First-principles data

According to r²SCAN, Rh on Ti's site in tetragonal PbTiO3 [P4mm] has a net atomic charge of Rh from Bader analysis, defect charge state +2 of 1.94 e, a net atomic charge of Rh from Bader analysis, defect charge state +1 of 1.83 e, a net atomic charge of Rh from Bader analysis, defect charge state 0 of 1.64 e, a net atomic charge of Rh from Bader analysis, defect charge state -1 of 1.42 e, a net atomic charge of Rh from Bader analysis, defect charge state -2 of 1.11 e and a net atomic charge of Rh from Bader analysis, defect charge state -3 of 0.77 e.

According to r²SCAN, Rh replacing Mg in magnesium aluminate spinel [Fd-3m] has a net atomic charge of Rh from Bader analysis, defect charge state +3 of 1.71 e, a net atomic charge of Rh from Bader analysis, defect charge state +2 of 1.54 e, a net atomic charge of Rh from Bader analysis, defect charge state +1 of 1.34 e, a net atomic charge of Rh from Bader analysis, defect charge state 0 of 1.08 e, a net atomic charge of Rh from Bader analysis, defect charge state -1 of 0.57 e and a net atomic charge of Rh from Bader analysis, defect charge state -3 of -0.78 e.